Computed values

Crystal, Symmetry, System, Theory, Remark, Result
KAlSiO4, I-4, -1% biaxial strain in the (001) plane, DFT (PBEsol), -, direction-averaged hole mass m_h (harmonic mean) 2.579 m₀; median of the energy distribution of optical transitions 12.39 eV; E_strained − E_unstrained 1.089 meV/atom; mean biaxial stress (tension positive) -0.969 GPa
ZnCdTe2, R3m, -, DFT (r2SCAN), -, direction-averaged hole mass m_h (harmonic mean) 0.226 m₀
Y4Li4Se3STe4, "Pm, No. 6", -, r2SCAN+SOC, -, direction-averaged hole mass m_h (harmonic mean) 0.507 m₀
strontium aluminum niobate (Sr2AlNbO6), "Fm-3m, No. 225", uniaxial strain ∥ [111]: +2.4%, DFT (PBEsol), doubtful: the result may have an error that comes from the set-up or the analysis, direction-averaged hole mass m_h (harmonic mean) 1.169 m₀
CsRb2MnO4, "I-4, No. 82", -, DFT (r2SCAN), doubtful, direction-averaged hole mass m_h (harmonic mean) 6.293 m₀
Pb2HgZn2Se5, R3m, -, AK13, -, direction-averaged hole mass m_h (harmonic mean) 0.498 m₀
Cd5SnS5Se, Pm, on the lattice of Pb5SnS5Se, DFT (PBEsol), -, direction-averaged hole mass m_h (harmonic mean) 0.656 m₀
C6Cl4S4, "P21/c, No. 14", -, rVV10, doubtful, direction-averaged hole mass m_h (harmonic mean) 2.820 m₀
C8H9BrN2O3, "P-1, No. 2", -, rVV10, doubtful, direction-averaged hole mass m_h (harmonic mean) 5.902 m₀
Cs2TlCl5, "I4mm, No. 107", "uniaxially strained by +1.5% along [110], zero transverse strain", DFT (PBEsol), -, "direction-averaged hole mass m_h (harmonic mean) 2.045 m₀; E_strained − E_unstrained 0.183 meV/atom; uniaxial stress (+ tensile, − compressive) 0.212 GPa"
PbHg2S3, "Cc, No. 9", -, DFT (PBEsol), -, direction-averaged hole mass m_h (harmonic mean) 0.949 m₀; median of the energy distribution of optical transitions 3.711 eV
Si2H2Cl4, "P21/c, No. 14", -, rev-vdW-DF2, doubtful, direction-averaged hole mass m_h (harmonic mean) 6.280 m₀
Cd3Sn2Se3TeS, "Cm, No. 8", in the Cd3Zn2Se3TeS lattice, DFT (PBEsol), -, direction-averaged hole mass m_h (harmonic mean) 0.531 m₀
naphthalene (C10H8), -, 1 GPa, DFT (LDA), -, direction-averaged hole mass m_h (harmonic mean) 2.312 m₀
NaLiZnTe2, "P3m1, No. 156", +1.5% (0001) biaxial strain, DFT (PBEsol), -, direction-averaged hole mass m_h (harmonic mean) 0.349 m₀; E_strained − E_unstrained 2.161 meV/atom; mean biaxial stress (tension positive) 0.980 GPa
Cs2RbKCd4P4, C2/m, -2% biaxial strain in the (010) plane, DFT (PBEsol), -, direction-averaged hole mass m_h (harmonic mean) 0.082 m₀; E_strained − E_unstrained 5.457 meV/atom; mean biaxial stress (tension positive) -1.378 GPa
Ba2AuO2Br, "R-3m, No. 166", -, DFT (LDA), doubtful, direction-averaged hole mass m_h (harmonic mean) 4.177 m₀
carbon disulfide (CS2), "Cmce, No. 64", 0.5 GPa, r2SCAN+D3(BJ), doubtful, direction-averaged hole mass m_h (harmonic mean) 1.088 m₀
Ag4SiGeS6, P1, -1% uniaxial strain along [100], DFT (r2SCAN), doubtful, direction-averaged hole mass m_h (harmonic mean) 1.526 m₀
Bi2YInO6, "Pc, No. 7", +1.2% (001) biaxial strain, DFT (PBEsol), doubtful, direction-averaged hole mass m_h (harmonic mean) 1.898 m₀
Al2SbAsS6Se2, "P1, No. 1", -, DFT (r2SCAN), doubtful, direction-averaged hole mass m_h (harmonic mean) 1.507 m₀
C10H18Br2N4O2Sn, "P-1, No. 2", -, rVV10, doubtful: the cell isn't fully relaxed, direction-averaged hole mass m_h (harmonic mean) 4.033 m₀
Cs2PdF6, "Fm-3m, No. 225", in the Fr2PdF6 lattice, SCAN+rVV10, doubtful, direction-averaged hole mass m_h (harmonic mean) 5.573 m₀
Ba5TaSb3O15, P3m1, on the lattice of Sr5TaSb3O15, DFT (r2SCAN), doubtful, direction-averaged hole mass m_h (harmonic mean) 1.949 m₀